With r2SCAN+rVV10, we obtain for octafluorocyclobutane adsorbed on TiN(111), with a full layer of O in the places of the next N, and H on one O in three (coverage 1.08 per nm², intact) (remark: an idealized termination) a net Bader charge on the adsorbate of -0.02 e and a work function change on adsorption of 0.02 eV.
With ωB97M-V//PBE0-D3(BJ), we obtain for the gas-phase reaction IrCp(CO)2 + H2 → IrH(CO)2 + CpH (remark: not checked against measurements) a reaction enthalpy at 298 K of 210.3 kJ/mol, a Gibbs energy of reaction at 298 K and 1 bar of 190 kJ/mol, a Gibbs energy of reaction at 500 K and 1 bar of 176 kJ/mol and a Gibbs energy of reaction at 700 K and 1 bar of 164 kJ/mol.
Calculations on the exchange of a host Si atom with a neighboring Si vacancy in lanthanum disilicide (LaSi$_{2}$) (I4$_{1}$/amd) (jump distance 2.34 Å, fractional displacement (0, 0, -0.17)) with LAK + a wind-force scattering model (remark: the same calculation in r2SCAN missed its lab check; its sign is often wrong in transition metals) yield an electron-wind coefficient K, the wind's effective charge times the resistivity (negative if pushed along the electron flow) (current along the jump) of -299 μΩ cm.
Calculations on a neutral Y atom interacting with a neutral Mo atom in vacuum (lowest electronic state found, relative to the separated-atom limit) with scalar-relativistic Hartree-Fock (remark: not checked against measurements) yield an interaction energy (0.3 Å apart) of 10001.4 eV, an interaction energy (0.35 Å apart) of 6734.2 eV, an interaction energy (0.4 Å apart) of 4791.2 eV, an interaction energy (0.45 Å apart) of 3401.3 eV, an interaction energy (0.5 Å apart) of 2430.8 eV and an interaction energy (0.6 Å apart) of 1348.7 eV.
With LAK ΔSCF on r2SCAN geometries, we obtain for a Ga atom (with a share of the trapped electrons; neighbours O at 1.88, 1.89 and 1.99 Å; nearest metal In at 2.80 Å; 1.66 Å from the defect) at an O vacancy (charge 0; the missing O was bonded to 2 In, 1 Ga and 1 Zn; nearest metals Ga at 1.7 Å, In at 2.0 Å, In at 2.2 Å, Zn at 2.2 Å and Zn at 3.1 Å) in amorphous InGaZnO_x (In/Ga/Zn molar ratio 2/1/1) (remark: not checked against measurements; a learned potential made the glass; it may ionize in a larger cell) a core-level Ga 2p binding-energy shift (relative to its element's mean in the defect-free film) of -0.36 eV.
Calculations on the reaction GeH4(g) → GeH3* + H* (dissociative adsorption) at the two atoms of one dimer (bare Si and bare Si) on clean Si(001)-(2×1) with one subsurface As atom just below the reaction site (2.36 nm² surface cell) with transition-state theory on rev-vdW-DF2//r2SCAN+rVV10 (remark: r2SCAN+rVV10 missed its lab check on barriers) yield a log10 of the rate constant of crossing the barrier in s⁻¹ (from the adsorbed state, 800 °C) of 10.4 and a log10 of the rate constant of crossing the barrier in s⁻¹ (from the adsorbed state, 1000 °C) of 10.7.
With r2SCAN+rVV10, we obtain for interstitial chromium within the layer of free-standing single-layer 2H-MoS$_{2}$ a most stable charge with Fermi level in mid gap of 0.00 e.
Calculations on an O atom (bonded to 3 Ga at 1.80 to 2.01 Å) in Ga$_{2}$O$_{3}$ in the amorphous phase (quenched structure 3, no defects) with HSE06 on r2SCAN geometries (remark: such values missed their lab check; a learned potential made the glass) yield a quadrupole coupling C_Q of ¹⁷O of 6.05 MHz.
With r2SCAN, we obtain for Re at the Σ3 (110) twist grain boundary in bcc Mo (one solute atom per 0.84 nm²) (remark: only its sign was checked against measurements) a Rice-Wang change in the work of separation per solute atom (negative if embrittling) (solute left where the cleavage finds it) of 0.15 eV and a change in the work of separation per area (solute left where the cleavage finds it) of 0.03 J/m².
With r2SCAN+rVV10, we obtain for the reaction Si-C + CH3OH → Si-OCH3 + H-C of one molecule with one Si-C bond in hydrogenated amorphous silicon carbon nitride (SiCN:H) with 39 at.% H (model composition Si$_{36}$N$_{22}$C$_{28}$H$_{54}$) (average of 3 typical bonds) (remark: this method missed its lab check on reaction energies; the glass is a bond-switching model; many such bonds gave no path) a reaction energy (from the free gas and the empty glass, negative if favourable) of 0.67 eV.
With r2SCAN, we obtain for the (20-23)[1-210] symmetric tilt grain boundary in hcp Zr (remark: r2SCAN puts another bulk phase lower; may depend on the cell's size) a radius of the largest interstitial hole, to the nearest nucleus of 2.29 Å.
Calculations on the gas-phase dissociative electron attachment e⁻ + HfCpF3 → HfF3⁻ + Cp with r2SCAN-D4//ωB97X-D3(BJ) (remark: not checked against measurements) yield a thermochemical threshold energy at 0 K of 3.18 eV.